Calculated properties

Cu2Sb-type manganese aluminum germanide in P4/nmm, tetragonal / DFT-LDA / D(E) averaged from about 0.2 eV below to about 0.2 eV above E_F 0.647 states/eV per atom / spin polarization P close to the Fermi level -62.09 % / highest spin moment of any atom 1.635 Bohr magnetons; vs experimental value: ordered moment 1.7 μB (Cu2Sb type, for Mn, M(I) site)
tetragonal FeGa₂Te₄ in P4̄2m, tetragonal, under biaxial strain of +2% in the (001) plane / GGA-PBEsol (remark: not the ground state) / D(E) averaged from about 0.2 eV below to about 0.2 eV above E_F 0.469 states/eV per atom / spin polarization P close to the Fermi level -64.14 % / highest spin moment of any atom 3.031 Bohr magnetons / strain-induced change in total energy 3.549 meV/atom / mean biaxial stress (tension positive) 0.989 GPa
hexagonal HfN (hafnium mononitride) in P6₃/mmc, hexagonal / DFT-LDA / D(E) averaged from about 0.2 eV below to about 0.2 eV above E_F 0.259 states/eV per atom / arithmetic mean of the Voigt and Reuss shear moduli 191.8 GPa / aggregate Young's modulus Y (VRH) 475.2 GPa / elastic stiffness constant C11 587.6 GPa / elastic stiffness constant C12 163.6 GPa / elastic stiffness constant C13 153.8 GPa; vs experimental value: HfN (NaCl type, Fm-3m): Young's modulus 464 GPa; HfN (cubic, Fm-3m): shear modulus 202 GPa
rhombohedral In₂Al₃PSb₄ in R3m, rhombohedral, in the unit cell of In₂Ga₃PSb₄ / GGA-PBE (remark: doubtful) / D(E) averaged from about 0.2 eV below to about 0.2 eV above E_F 0.038 states/eV per atom